First-principles data

AlH(CH$_3$) adsorbate on gamma-TiAl(110) (Al termination) precovered with I at 7.3 nm⁻², 1.37 nm² surface supercell by rev-vdW-DF2 (remark: the surface itself rearranges; an adsorbed state may be short-lived; the layer has a lower arrangement that the search missed; the search may have missed a lower arrangement of the layer; may include a further rebuilding of the surface) → shortest H-Al distance (adsorbate H, surface Al) 1.75 angstrom, internal Al-C bond length of the adsorbate 1.95 angstrom, internal C-H bond length of the adsorbate 1.10 angstrom, internal Al-H bond length of the adsorbate 1.67 angstrom
AlH(CH$_3$)$_2$ adsorbed on Br-precovered (7.2 nm⁻²) Al-terminated Al$_3$Ta(110), 1.4 nm² surface supercell by rev-vdW-DF2 (remark: the surface itself rearranges; the layer rearranges into a lower form than its reference; may include a further rebuilding of the surface) → shortest H-Al distance (adsorbate H, surface Al) 1.66 angstrom, max. Al-C bond length (adsorbate) 1.96 angstrom, internal Al-H bond length of the adsorbate 1.76 angstrom